Computed values

(010)-oriented WGeSi surface (space group Cmcm, No. 63), 8.1 Å film by PW91 → workfunction 4.33 eV
(100)-oriented HfNiSi$_2$ surface (space group Pmn2$_1$, No. 31), 7.7 Å film by r2SCAN meta-GGA → workfunction 4.15 eV